With r2SCAN-L, we obtain for an Y-on-Ta substitution (YTa) in 1T-TaS2 (1/9 substitution) (remark: doubtful: it includes the strain energy of another functional's geometry) an energy of substitution of -1.7 eV.

With evGW0@r2SCAN, we obtain for MgZn7S4Se4 (space group P1) a calculated maximum gap around the Fermi energy of 3.113 eV and a calculated energy of the lowest unoccupied state relative to the highest occupied state of 3.113 eV.

With PBEsol, we obtain for a Ga-on-Al substitution (GaAl) in FeAlGe (space group P4_2/mmc) (12.5% Ga substitution) an electronic DOS in a window of about ±0.4 eV centered on the Fermi energy of 0.679 states/eV per atom.

Calculations on a Ni-on-Ag substitution (NiAg) (site 2 of 2) in Ag3PSe4 (space group Pmn2_1) (1/12 substitution) with PBEsol yield an energy of substitution of 0.3 eV.

With PBEsol, we obtain for a Co-on-Pd substitution (Co(Pd)) (site 1 of 4) in VPd9Al2 (space group P4/mmm) (1/36 substitution) an electronic DOS in a window of about ±0.4 eV centered on the Fermi energy of 0.643 states/eV per atom, a spin polarization ratio near the Fermi energy of -11.95 %, a net spin magnetic moment per cell of 1.445 Bohr magnetons and a largest atomic spin magnetic moment of 1.472 Bohr magnetons.

With N12-SX, we obtain for a Cs2CrF6(110) slab (space group Fm-3m) (9.4 Å thick film) a largest atomic spin magnetic moment of 1.807 Bohr magnetons.

Calculations on the (100) surface of TaMnPt2 (space group I4/mmm) (7.7 Å film) with PBEsol+DMFT yield a long-time d-shell moment in the paramagnet (maximum over sites) of 4.006 Bohr magnetons and a largest instantaneous d-shell magnetic moment of 4.081 Bohr magnetons.

With HSE06, we obtain for a Te-on-S substitution (TeS) in a sheet of HfS2 (1/24 substitution) a calculated maximum gap around the Fermi energy of 1.906 eV and a calculated energy of the lowest unoccupied state relative to the highest occupied state of 1.906 eV.

With rVV10, we obtain for a 2D form of GaSF (space group Pnnm) (layer number N = 1) a calculated E_gap of 3.4 eV.

Calculations on an Ag-on-Zn substitution (AgZn) (next to 2 Ge and 1 Zn) in La2Zn3Ge (space group Pmm2) (1/12 substitution) with HSEsol yield an electronic DOS in a window of about ±0.4 eV centered on the Fermi energy of 0.618 states/eV per atom.

Calculations on the (110) surface of PuRu (space group Pm-3m) (11.7 Å film) with PBEsol (remark: doubtful) yield a total magnetic moment per atom of 2.1 μB per atom.

With HISS, we obtain for ZrMoO4 (space group I4_1/amd) a calculated E_gap of 4.1 eV.

Calculations on Ti3Co2Au3 (space group P-62m) with BEEF-vdW yield an electronic DOS in a window of about ±0.4 eV centered on the Fermi energy of 0.773 states/eV per atom.

With AM05, we obtain for the (110) surface of ZrGeO4 (space group I41/amd) (7.1 Å film) a conduction band minimum below the vacuum level of 3.9 eV.

With PBEsol, we obtain for a neutral Sn vacancy (VSn) (4-fold site) in Ba2Mg4Sn3Ge (space group P-4m2) (30 atoms per supercell, pure elements as reference) a ΔEf of 0.8 eV.

Calculations on a neutral Au vacancy in ScIrAu2 (space group P4/mmm) (32-atom cell) with r2SCAN yield an average outward breathing displacement of the defect's nearest neighbours of -0.055 angstrom and a maximum host-atom displacement Δr_max of 0.104 angstrom.

Calculations on a HfNiAuAl(10-10) slab (space group P-3m1) (7.3 Å thick film) with HSE06 yield a calculated E_gap of 0.0 eV.

With HISS, we obtain for a K2MnI5(100) slab (space group I4mm) (12.5 Å thick film) a VBM depth below vacuum of 6.8 eV.

Calculations on Ag4SnSe5 (space group I4/m) with r2SCAN yield a volume of 22 A^3/atom.

With r2SCAN, we obtain for a Ni2AuCu8(001) slab (space group C2/m) (11.0 Å thick film) a work function of 4.4 eV.

Calculations on Mg4ZnSTe2Se2 (space group P1) with r2SCAN+rVV10 yield a ΔEf of -1.2 eV atom⁻¹.

Calculations on a La3In2Ga(10-10) slab (space group P-3m1) (4.7 Å thick film) with HSE06 (remark: doubtful: it includes the strain energy of another functional's geometry) yield a γ_surf of 0.9 J m-2.

Calculations on Ti3MnO8 (space group Cm) with PET-OMat-S (machine-learned potential) yield a Debye temperature from elastic wave velocities of 599.5 K.

Calculations on a Cr-on-Ni substitution (CrNi) (site 1 of 2) in trilayer nickelate La4Ni3O8 (1/6 substitution) with PBEsol yield an electronic DOS in a window of about ±0.4 eV centered on the Fermi energy of 0.324 states/eV per atom, a spin polarization ratio near the Fermi energy of 11.09 % and a net spin magnetic moment per cell of 5.796 Bohr magnetons.